Simulation summary

## bcc Ta, (001) biaxial strain, ε = -0.5%
PBEsol results
ρ$_{calc}$: 17.07 g/cc
mean NN distance: 2.838 Å
distance from tantalum to the closest atom in its first coordination shell: 2.838 Å
d$_{max}$ from Ta to its first coordination shell: 2.838 Å
out-of-plane strain normal to (001): 0.612 %
measured: unstrained Ta (Im-3m): density 16.654 g/cm³ (at STP)

## AuLi (P63/mmc)
PBEsol results
ρ$_{calc}$: 9.377 g/cc
mean NN distance: 2.644 Å
lattice parameter a: 3.953 Å
unit cell dimension c: 5.338 Å
average nearest-neighbor distance at the 6-coordinate Li site: 2.644 Å

## zinc-blende AlAs (F-43m), -2.4% uniaxial strain along [110]
PBEsol results
ρ$_{calc}$: 3.729 g/cc
mean NN distance: 2.445 Å
distance from arsenic to the closest atom in its first coordination shell: 2.445 Å
d$_{max}$ from As to its first coordination shell: 2.460 Å
strain averaged over the two transverse directions: 0.610 %
measured: unstrained AlAs (zincblende, F-43m): density 3.76 g/cm³

## Al$_3$Cu (Pm$\bar{3}$m, no. 221)
PBEsol results
ρ$_{calc}$: 4.066 g/cc
mean NN distance: 2.753 Å
lattice parameter a: 3.893 Å
average bond length from Cu to its 12 closest atoms: 2.753 Å
average bond length from Al to its 12 closest atoms: 2.753 Å